{"formula": "magnesium cadmium zinc sulfide (Mg2Cd2ZnS5)", "sg": "Cm, monoclinic", "xc": "r2SCAN+D3(BJ)-ATM", "remark": "doubtful: it includes the strain energy of another functional's geometry", "ΔE_f [eV per atom]": -1.22}
{"formula": "tungsten vanadium boride (W2VB4)", "sg": "Immm, orthorhombic", "xc": "DFT-r2SCAN", "ΔE_f [eV per atom]": -0.52}